First-principles data

Intact adsorbed Hf(OiPr)4 on α-cristobalite SiO2 (101) with silanol number α_OH = 4.9 nm⁻² (single silanols) (surface concentration Γ = 0.61 nm⁻²) was studied in r2SCAN on r2SCAN+rVV10 geometries (remark: at best metastable, as a reacted form is lower), where its vacuum level (VL) shift due to the adsorbate, referenced to the adsorbate-free surface equals -0.30 eV.